{"compound": "Cs2RbTlCl4", "space_group": "I4/mmm", "method": "DFT (PBEsol)", "bulk modulus [GPa]": 17}
{"compound": "cubic AgGa7", "space_group": "Fm-3m, no. 225", "method": "HSE06 hybrid DFT", "bulk modulus [GPa]": 59}
{"compound": "MgHfF6", "space_group": "Fm-3m", "method": "DFT (PBEsol)", "bulk modulus [GPa]": 78}
{"compound": "cubic Mg3ZnO4", "space_group": "P-43m, no. 215", "method": "DFT (PBEsol)", "bulk modulus [GPa]": 127}
{"compound": "monoclinic Mg6Ga3Si2Ge", "space_group": "C2, no. 5", "method": "r2SCAN meta-GGA", "bulk modulus [GPa]": 62}
{"compound": "orthorhombic Mg2ZrO4", "space_group": "Imma, no. 74", "method": "rigid-ion Morse (force field)", "bulk modulus [GPa]": 145}
{"compound": "LaHgO6I", "space_group": "P312", "method": "MACE-MPA-0 (machine-learned potential)", "bulk modulus [GPa]": 96}
{"compound": "rhombohedral Ca2AuZn3", "space_group": "R-3m, no. 166", "method": "PET-MAD-S 1.6 (machine-learned potential)", "bulk modulus [GPa]": 59}
{"compound": "hexagonal KNaS", "space_group": "P63/mmc, no. 194", "method": "DFT-LDA", "remark": "doubtful: it relaxed to a cell whose proportions differ from the given one's by over 8%", "bulk modulus [GPa]": 26}
{"compound": "rhombohedral BaPbTe2", "space_group": "R3m, no. 160", "method": "PET-MAD-S 1.6 (machine-learned potential)", "bulk modulus [GPa]": 33}
{"compound": "trigonal Mg2Y3In", "space_group": "P-3m1, no. 164", "method": "HSE06 hybrid DFT", "bulk modulus [GPa]": 51}
{"compound": "tetragonal Mg2PbZnSe4", "space_group": "I-42m, no. 121", "method": "DFT (PBEsol)", "bulk modulus [GPa]": 45}